Task: estimate the HSE06 at r2SCAN's lattice result for Si on Ga's site next to a vacancy of Ga in zinc-blende GaAs (space group F-43m) (charge 0, Cs symmetry) (remark: the ground state's spin is unsure).
Answer: average Si–As bond length (4 bonds of the defect Si, 64-site supercell, single k-point) 2.397 angstrom